DFT results

r2SCAN predicts that La3InSn6 [Cmmm, No. 65] has an unscreened free-electron (Drude) plasma energy of 3.93 eV, a minimum Drude plasma frequency over polarization directions of 2.99 eV, a lowest plasmon energy of 12.98 eV, a plasmonic FOM (−Re ε/Im ε) at 633 nm of 0.25, a solar-weighted absorptance of an optically thick sample of 35 % and a VLT (10 nm film) of 23 %.
r2SCAN predicts that Hf2Ir [I4/mcm, No. 140] has a volume of 19.8 Å³ per atom.
r2SCAN predicts that PtAg5Zn6 [Immm, No. 71] has a number of electrons in occupied 5d states per Pt atom of 9.4, a mean energy of the filled platinum 5d states measured from the Fermi level of -3.47 eV, a number of electrons in occupied 4d states per Ag atom of 9.9, a mean energy of the filled silver 4d states measured from the Fermi level of -5.39 eV, a number of electrons in occupied 3d states per Zn atom of 10 and a mean energy of the filled zinc 3d states measured from the Fermi level of -7.77 eV.
r2SCAN gives TlBi2ScO6 [R3, No. 146] an energy separation between the two highest valence bands of 0.02 eV.